Crystal & Space group & Method & net magnetization [μ_B/atom] \\
\hline
TlBiMnBr6 & P-31c & r2SCAN+U+rVV10 & 0.00 \\
HfTiFeRu & P4mm, No. 99 & DFT (r2SCAN) & 0.00 \\
TaFe2Ru & F-43m, No. 216 & DFT (r2SCAN) & 1.24 \\
Pd4Pt4Au & I4/mmm, No. 139 & DFT (r2SCAN) & 0.32 \\
Y2Fe4RhB4 & Fmmm, No. 69 & DFT (r2SCAN) & 0.02 \\
MnZnAl2 & I4/mmm & DFT (r2SCAN) & 0.00 \\
ScV2Ga4 & I4/mmm, No. 139 & DFT (r2SCAN) & 0.00 \\
perovskite MnSnO3 & Pnma, No. 62 & r2SCAN+U & 0.00 \\
Ba7Fe6S14 & C2/c & r2SCAN+rVV10 & 0.00 \\
Y5MgIn3 & P63/mcm, No. 193 & DFT (r2SCAN) & 0.12 \\
FePd3As2 & C2/m, No. 12 & DFT (r2SCAN) & 0.00 \\
Co2PdPt4Cu & P4mm, No. 99 & DFT (r2SCAN) & 0.70 \\
ZrMnPt6 & P4/mmm, No. 123 & DFT (r2SCAN) & 0.62 \\
Ca2Fe(PO4)2·2H2O & P-1, No. 2 & r2SCAN+U & 0.00 \\
CsTiP2O7 & P21/c, No. 14 & r2SCAN+U & 0.09 \\
Sc2Zn3Al & P63/mmc, No. 194 & DFT (r2SCAN) & 0.09 \\
K3Ba2NpO6 & C2/m, No. 12 & r2SCAN+U & 0.17 \\
Ag6CoF12 & P-1, No. 2 & r2SCAN+U & 0.05 \\
Ta(PO4)2 & Pnma, No. 62 & DFT (r2SCAN) & 0.09 \\
Ta2V4Ge3N3 & C2/c, No. 15 & DFT (r2SCAN) & 0.00 \\
Sr2FeTiO6 & Fm-3m & r2SCAN+U & 0.00 \\
Ti3TaMn8 & P3m1, No. 156 & DFT (r2SCAN) & 0.00 \\
Co2Ti3Sb(PO4)6 & P1, No. 1 & r2SCAN+U & 0.14 \\
GdOsIrSi2 & I-4m2, No. 119 & DFT (r2SCAN) & 0.00 \\
La2CoZnC & P4/mmm, No. 123 & DFT (r2SCAN) & 0.00 \\
CuCdPdO4 & Imma, No. 74 & r2SCAN+U & 0.00 \\
Ti2FeB2 & Cmmm, No. 65 & DFT (r2SCAN) & 0.00 \\
NaNiP3O9 & R3 & r2SCAN+U & 0.14 \\
Am2GeMoO8 & I-4 & DFT (r2SCAN) & 1.00 \\
Y12Co6Zn & Im-3, No. 204 & DFT (r2SCAN) & 0.05 \\
Na2TlNpBr6 & R3, No. 146 & r2SCAN+rVV10 & 0.40 \\
Bi2NiTcO6 & P21/c, No. 14 & r2SCAN+U & 0.10 \\